Crystal & Method & Energy from the start [eV] \\
\hline
Si: silicon with 1 C, 1 F and 1 H added, and 3 Si removed, in charge state −1, structure 117fd5 & r2SCAN & -2.91 \\